At the r²SCAN+D4 level, monoclinic LiH3O2 [C2/m, #12] shows a theoretical widest gap near the Fermi level of 5.588 eV and a theoretical gap between filled and empty levels of 5.588 eV.

According to MS-PBEl, a monoclinic Y8ZnAl2(100) slab [C2/m, #12] (8.8 Å thick film) (remark: doubtful: it includes the strain energy of another functional's geometry) has a surface energy of 1.21 J/m2.

At the r2SCAN level, the Ag_Ni defect (site 1 of 2) in monoclinic Hf2ZrNi2Si3 [C2/m, #12] (on 1 of 12 sublattice sites) shows a density of states within about 0.4 eV of the Fermi level of 0.471 states/eV per atom.

According to PBEsol, a neutral Al-on-Zr antisite (site 1 of 2) in Zn3Al2Zr3N8 [Cm] (32-atom cell, from the pure elements) has a formation energy of 1.84 eV.